* Nb3Ni4 (space group I4/mmm): MS-B86bl (remark: doubtful: it includes the strain energy of another functional's geometry) formation energy -0.19 eV per atom
* Cd2Zn3S2Se3 (space group Imm2): AM05 formation energy -0.64 eV per atom
* Sn3Br2I4 (space group P-3m1): vdW-DF-cx (remark: doubtful: it includes the strain energy of another functional's geometry) formation energy -0.96 eV per atom
* strontium indium sulfide (SrIn2S4) (space group I422): DFT (PBEsol) formation energy -1.02 eV per atom